Calculated properties

Compound  Symmetry  Functional  Remark  Result
KCaGd3Y2O5Cl6  P31m  r2SCAN  the magnetic order is undecided  maximum local moment m_max 6.88 μB; volume magnetization μ_0M 0.19 T; energy advantage of parallel spin alignment over the best alternative arrangement -24 meV per magnetic atom
Ni₂Pd₆Sb  Immm  r2SCAN  the magnetic order is undecided  maximum local moment m_max 1.03 μB; volume magnetization μ_0M 0.00 T; abs(P(E_F)) 0.00 %; energy advantage of parallel spin alignment over the best alternative arrangement -2.4 meV per magnetic atom
Gd₂PdAuSe₅  P2₁/m  r2SCAN+rVV10  the magnetic order is undecided  maximum local moment m_max 7.00 μB; volume magnetization μ_0M 0.80 T; abs(P(E_F)) 4 %
Y₂Fe₃Si₄  Cmcm  r2SCAN  the magnetic order is undecided  maximum local moment m_max 2.62 μB; volume magnetization μ_0M 0.00 T; abs(P(E_F)) 0.00 %; energy advantage of parallel spin alignment over the best alternative arrangement -2 meV per magnetic atom